Simulation summary

When La2CaS4 (Th3P4 type, I-43d) is measured, the band gap is 2.7 eV (powder). At the GW (G0W0@r2SCAN) level, La2CaS4 in I-42d shows a calculated band gap of 3.49 eV.
At the r2SCAN meta-GGA level, Pt2IrMg8 in C2/m shows a field gradient Vzz (Ir) of -9.12 ×10²¹ V/m², a field gradient's asymmetry (Ir) of 0.11, a quadrupole coupling size (Ir) of 180 MHz, a highest NQR line (Ir) of 90.2 MHz, a field gradient Vzz (Pt) of 7.05 ×10²¹ V/m² and a field gradient's asymmetry (Pt) of 0.84.
At the DD-RSH-CAM level, Vac_O in TiZr3Pb4O12 in Pm (1b (0.11, 0.5, 0.43)) (remark: further charges may be stable; The perfect crystal gains by a distortion that a defect or a carrier set off in another calculation, so it is probably unstable at 0 K, and these numbers are for the undistorted form) shows a transition level below conduction band (+2/+1) of 1.05 eV and a transition level below conduction band (+1/0) of 0.91 eV.
At the r2SCAN meta-GGA level, IrBi2AgO8 in Cmmm shows a field gradient Vzz (Ir) of -12.9 ×10²¹ V/m², a field gradient's asymmetry (Ir) of 0.64, a quadrupole coupling size (Ir) of 254 MHz and a highest NQR line (Ir) of 136 MHz.
According to r2SCAN meta-GGA, B_i in amorphous O66.67Ti33.33 (site-averaged, EF at the VBM, referenced to α-rhombohedral B) (remark: the same calculation in HSE06 failed its lab check; a learned potential made the glass) has a formation energy (charge +3) of -8.81 eV, a formation energy (charge +2) of -6.11 eV and a formation energy (charge +1) of -3.27 eV.
According to r2SCAN meta-GGA, the 193Ir Mössbauer resonance in IrMgB in P-6m2 has a quadrupole splitting (Ir) of -1.53 mm/s, a field gradient Vzz (Ir) of -9.92 ×10²¹ V/m² and a field gradient's asymmetry (Ir) of 0.00.
At the r2SCAN meta-GGA level, the Fe 2p core level of grattarolaite (Fe3O3(PO4)) in R3m (reference: LaFePO, in space group 129) shows a binding energy from the valence band top of 708.73 eV, a binding energy shift of 1.93 eV and a screening part of the shift of 0.91 eV.
According to HSE06 with spin–orbit coupling, p-type transport in AlTlCl4 in Pnma has a highest power factor over relaxation time (900 K) of 23 ×10¹⁰ W/(m K² s).